Calculated properties

| crystal | space group | functional | bulk modulus B0 [GPa] |
|---|---|---|---|
| trigonal LiCaNi2P2 | P-3m1 | r2SCAN+rVV10 | 104 |
| HfV3O9 | Cc | r2SCAN+U | 37 |
| Mg3HgS4 | P-43m | r2SCAN+rVV10 | 61 |
| ErZnAl | P63/mmc | DFT-r2SCAN | 79 |